Simulation summary

Calculations on AlN (wurtzite), Zn content 16.7% and Si content 16.7% of cation sites (biaxially strained (-2%) (0001) film, single Al32Zn8Si8N48 SQS, coherent polarization reversal through the layered hexagonal phase) with r²SCAN+rVV10 (remark: not checked against measurements) yield a ferroelectric switching barrier of 633.4 meV per formula unit, an energy of the switched state relative to the initial state, with the dopant sites unchanged of 0.2 meV per formula unit and a c-axis spontaneous polarization, half the polarization change on switching of 147.4 μC/cm2.
With RPBE//rev-vdW-DF2, we obtain for the elementary step SiH3CH3* → SiH2CH3* + H* on the Si termination of tetragonal WSi2(112) at 12.9 nm⁻² O precoverage (simulation cell of 1.24 nm² in the surface plane) (remark: the surface itself rearranges; may include a further rebuilding of the surface; it binds differently on the clean surface) an ETS(covered) − ETS(clean), both relative to the gas phase of 0.85 eV.
With r²SCAN+rVV10, we obtain for one triplet O2 molecule in amorphous MgAl2O4 (at one cell's bottleneck, in a ring of 3 Al, 2 Mg and 5 O atoms, centred 1.61 Å from the nearest atom of the undisturbed glass, closest contact O to O 2.21 Å) (remark: not checked against measurements; a learned potential made the glass; bonds of the glass change; the search can miss sites where the gas takes an electron or reacts; for the intact gas, which may also react with the glass; the gas is partly an ion, which semilocal DFT favours; a lower path may be missing) a bottleneck energy of the easiest permeation path through the glass, relative to the permeant in vacuum of 3.14 eV, a bottleneck energy of the easiest diffusion path through the glass, relative to the most stable site of 2.80 eV and a ZPE-corrected minus uncorrected permeation barrier of 0.06 eV.
Calculations on the reaction ZrCl4 → ZrCl3* + Cl* (dissociative adsorption) on bare wurtzite ZnO(10-10) (periodic cell with a 1.34 nm² cross section) with r²SCAN+rVV10 yield a TS bond length of the new Zr-O bond of 2.01 Å, a TS bond length of the new Cl-Zn bond of 2.22 Å and a saddle-point distance R(Zr···Cl) of the bond broken in the reaction of 3.54 Å.
With r2SCAN, we obtain for (Ca, Zr) co-doped layered hexagonal AlN with 16.7% Ca and 16.7% Zr on the cation sites, layers held flat (εxx = εyy = +2% referred to the wurtzite phase's (0001) plane, one SQS realization, Al32Ca8Zr8N48) (remark: not checked against measurements) a ΔE relative to the wurtzite film of 207.7 meV per formula unit.
Calculations on an O atom (bonded to 1 In and 3 Zn at 1.97 to 2.16 Å) (the higher in coupling of 2 such) in amorphous indium zinc oxide with an atomic In:Zn ratio of 1:2 (defect-free quenched configuration #4) with LAK on r²SCAN geometries (remark: such values missed their lab check; a learned potential made the glass) yield an oxygen-17 quadrupolar coupling C_Q of -2.27 MHz.
With PBEsol, we obtain for layered hexagonal (held flat) AlN with Mg on 25% of the cation sites and Hf on 25% of the cation sites, with the dopants filling adjacent basal planes in turn (stress-free, Al24Mg12Hf12N48 cell) (remark: not checked against measurements) an energy referenced to the wurtzite polymorph of -9.4 meV per formula unit.
Calculations on the recoil ejection of F from the surface of fluorinated α-Al2O3(0001), with 15.3 bridging F per nm², then modified (O replaced by 2 F: 0.7 per nm²) (F recoil perpendicular to and away from the surface, outermost site, 1 F–Al surface bond, cell area 1.37 nm², 0 K) with PBEsol on r²SCAN geometries (remark: not checked against measurements) yield a vertical dissociation energy for removing a neutral fluorine atom at fixed geometry of 7.29 eV.
With HSE06, we obtain for the tantalum–silicon complex (Ta(Hf)–Si(Hf)) in o-hafnium dioxide [Pca2_1] (most stable geometry for each charge state) (remark: not checked against measurements) a lowest eigenvalue of the elastic dipole tensor in charge state +1, with the Fermi level at the VBM (positive for lattice expansion) of -15.6 eV, a second-largest principal value of the elastic dipole tensor Pij at q = +1 with the Fermi level at the valence band edge (positive sign for expansion) of -3.9 eV and a largest principal value of the elastic dipole tensor in charge state +1 with the Fermi level at the VBM (positive for lattice expansion) of 7.7 eV.
With RPBE, we obtain for Cu replacing Sc at the coincidence heterointerface of Al3Sc(111) and the Ta-terminated (0001) face of WC-prototype TaN (Γ = 1/0.87 atoms/nm², 1:4 interface supercell, twisted by 0°, TaN lattice strained -1.6% and -1.6%) (remark: the same calculation in r2SCAN missed its lab check; an idealized interface, with no sites tried inside the TaN; the conductor would break within itself first) an effect of solute on work of separation, per solute atom, Rice-Wang (positive = cohesion-enhancing, negative = embrittling), TaN-side fracture surface carrying the solute of 0.39 eV.
With G0W0@ωB97X-D3(BJ)//ωB97X-D3(BJ), we obtain for gaseous VI4 (name: vanadium tetraiodide) (remark: not checked against measurements) a vertical ionization energy from occupied level 7 (counted from the HOMO, degenerate levels as one) of 11.1 eV, a vertical ionization energy from occupied level 8 (counted from the HOMO, degenerate levels as one) of 11.2 eV, a vertical ionization energy from occupied level 9 (counted from the HOMO, degenerate levels as one) of 11.3 eV, a vertical ionization energy from occupied level 10 (counted from the HOMO, degenerate levels as one) of 11.4 eV, a vertical ionization energy from occupied level 11 (counted from the HOMO, degenerate levels as one) of 12.2 eV and a vertical ionization energy from occupied level 12 (counted from the HOMO, degenerate levels as one) of 21.1 eV.
Calculations on Zn at the Rh(111)/TiN(111) coincidence interface with N-terminated TiN (Γ = 1/1.00 atoms/nm², 16:13 interface supercell, twisted by 13.9°, TiN lattice strained -0.4% and -0.4%) with RPBE (remark: the same calculation in r2SCAN missed its lab check; an idealized interface, with no sites tried inside the TiN) yield an effect of solute on work of separation, per solute atom, Rice-Wang (positive = cohesion-enhancing, negative = embrittling), TiN-side fracture surface carrying the solute of 0.54 eV.
With DLPNO-CCSD(T)/CBS//B3LYP-D4 plus ωB97M-V/SMD solvation, we obtain for the aqueous cleavage of the Si-O bond of Si(OH)2-O in the ring Si(OH)2O(SiH2O) (a cluster model of strained SiO2) by F⁻ with NH4⁺ (with 3 extra water molecules treated explicitly, 1 mol L⁻¹ preassembled etchant, via an associative pathway) (remark: this method missed its lab check) an activation free energy at 25 °C (largest rise from the reactants or any earlier minimum) of 25.3 kJ/mol and a log10 of the reaction rate per bond in 1/s from the Eyring equation at 25 °C with the preassociated etchant complex at 1 M of 8.4.
Calculations on an ordered monolayer of the thiol C7H8S (R-SH → RS* + H*, R = benzyl, H* on a surface anion) on unfunctionalized AlN(10-10) (areal density 2.59 nm⁻², 2-molecule supercell) with rev-vdW-DF2 (remark: this kind of calculation missed its lab check) yield a monolayer thickness (top atom of the uncoated surface to top atom of the molecules, excluding H) of 4.5 Å.
Calculations on the band of the antisymmetric Sn-Cl stretch of Cl bonded to Sn (2 modes per cell) at the reacting site after the step SnCl4(g) → SnCl3* + Cl* (at two bonded surface atoms (bare Si and bare Si)) on Si(110) covered with hydrogen except at the reacting site (lateral cell size 1.3 nm²) with PBEsol (remark: the product may have lower forms) yield an intensity-weighted average harmonic wavenumber of 345 cm-1.
Calculations on a Ga atom (bonded to 4 O; 3.31 Å from the defect) at an O vacancy (charge 0; the missing O was bonded to 2 Ga and 1 Zn; nearest metals Ga at 1.4 Å, Zn at 1.9 Å, Ga at 2.0 Å, Ga at 3.3 Å and Ga at 3.4 Å) in amorphous gallium zinc oxide with an atomic Ga:Zn ratio of 1:1 with HSE06 on r²SCAN geometries (remark: such values missed their lab check; a learned potential made the glass) yield a C_Q(⁷¹Ga) of 19.8 MHz.